Computed values

rev-vdW-DF2 gives subsurface interstitial O under the Al-terminated θ-CuAl2(001) surface (the most weakly bound atom of an adsorbed layer of 5.5 O atoms/nm² (4 per cell), with the others left on the surface, most stable site 2.15 to 4.3 Å deep) (remark: this method missed its lab check on pure metals) a relative energy (on-surface oxygen taken as zero) of 1.01 eV.
RPBE on rescaled rev-vdW-DF2 geometries gives subsurface interstitial O under the Al/Ni-terminated NiAl(110) surface (the most weakly bound atom of an adsorbed layer of 5.7 O atoms/nm² (4 per cell), with the others left on the surface, most stable site up to 2.15 Å deep) (remark: the same calculation in rev-vdW-DF2 missed its lab check on pure metals; reference state: metastable, as a structure with another adatom moved lies lower) a relative energy (on-surface oxygen taken as zero) of 1.56 eV.
rev-vdW-DF2 predicts that atomic oxygen occupying a subsurface interstice of aluminum/scandium-terminated Al₃Sc(111) (oxygen overlayer of 4.6 atoms/nm² (4 per cell), most loosely bound atom at its most stable interstitial site 2.15–4.3 Å deep, others left adsorbed) (remark: this method missed its lab check on pure metals) has a relative energy (on-surface oxygen taken as zero) of 1.47 eV.